Computed values

| crystal | system | theory | remark | out-of-plane IR intensity per cell [km/mol] |
|---|---|---|---|---|
| α-cristobalite SiO2(101) with a single-silanol density of 4.9 nm⁻² | band of the antisymmetric Si-O stretch of O bonded to two Si (one mode per cell) at the reacting site before the step O-SiMe3* + BCl3 → O-BCl2* + SiMe3Cl (earlier: SiMe3(NMe2) binds at O-H and loses NMe2 as HNMe2), 1.6 nm² cell | rev-vdW-DF2 | not checked against measurements | 380 |